Calculated properties

Crystal  Space group  Case  Method  V/N [A^3/atom]
tetragonal TiNbGe  No. 139  -  DFT (PBEsol)  17
NbIrCo2  P4/mmm  +1.6% biaxial strain in the (110) plane  DFT (PBEsol)  13